Crystal & Symmetry & Case & Functional & Distance from the Cl atom to its nearest neighbour, Ta (charge +2) [Å] & Displacement of the Cl atom from the lattice site (charge +2) [Å] \\
\hline
tantalum(V) nitride (Ta$_{3}$N$_{5}$) & Cmcm & point defect Cl$_{\mathrm{N}}$, occupying 8f with 3 Ta neighbours at an average 2.01 Å & DFT-r2SCAN & 2.45 & 0.91 \\